First-principles data

Q: What does GGA-PBEsol give for the band of the Si-O stretch of OH bonded to Si (mixed with the motion of the slab's own bonds; 5 modes per cell) at the reacting site after the step O-HfCl3* + Me2NNH2 → O-HfCl2(NHNMe2)* + HCl (earlier: HfCl4 binds at O-H and loses Cl as HCl) on low-cristobalite SiO2(101) (single-silanol coverage: 4.9 nm⁻²) (1.6 nm² cell) (remark: the product may have lower forms)?
A: The ⟨d⟩ of the stretching bonds is 1.631 angstrom.

Task: estimate the r2SCAN+rVV10 result for the band of the O-H stretch of hydrogen-bonded OH bonded to Hf (one mode per cell) at the reacting site before the step O-H* + HfCl4 → O-HfCl3* + HCl on amorphous HfO2 surface with 6.7 OH groups per nm² (1.2 nm² cell) (remark: one small patch, and a learned potential made the glass).
Answer: ⟨d⟩ of the stretching bonds 0.970 angstrom, interatomic force constant along the bond axis, from the Cartesian Hessian 45.8 eV/Å² and H-bond length d(H···O) 2.19 angstrom